| Formula | Symmetry | Case | Theory | Remark | Result |
|---|---|---|---|---|---|
| SiF3CH3* on Si-terminated t-MoSi2(112) | - | - | optB88-vdW//rev-vdW-DF2 | the same calculation in rev-vdW-DF2 missed its lab check | adsorption energy (negative values indicate binding) -0.38 eV; reaction energy of formation from gaseous CH4, SiH4, HF and H2 -4.41 eV |
| Al,Ga-codoped polar orthorhombic (Pca2_1) Hf0.5Zr0.5O2 with Al on 6.25% and Ga on 6.25% of the cation sites and compensating vacancies on 3.12% of the O sites | - | fully relaxed (zero stress), one Hf14Zr14Al2Ga2O62 SQS realization, single ferroelectric domain, Voigt axes 1 ∥ long lattice vector and 3 ∥ P counted from fluorite | r2SCAN | not checked against measurements; the polar phase is strongly distorted | C11 291 GPa; C22 362 GPa; C33 363 GPa; C23 125 GPa; C13 83 GPa; C12 115 GPa |
| GaFI + F⁺ + 2e⁻ channel in the electron ionization of gas-phase GaF2I | - | - | ωB97M-V//ωB97X-D3(BJ) | not checked against measurements | thermochemical threshold E_th(0 K) 22.47 eV |
| YCo2B2 | I4/mmm, tetragonal | J ∥ [010] on (100), single crystal, Fuchs-Sondheimer-type diffuse surfaces with p = 0 | r2SCAN + a Boltzmann size-effect model | not checked against measurements; its bulk resistivity comes from a calculation that missed its lab check | resistivity at 295 K for a film thickness of 5 nm 24.8 micro-ohm cm; resistivity at 295 K for a film thickness of 10 nm 20.0 micro-ohm cm; resistivity at 295 K for a film thickness of 20 nm 17.3 micro-ohm cm |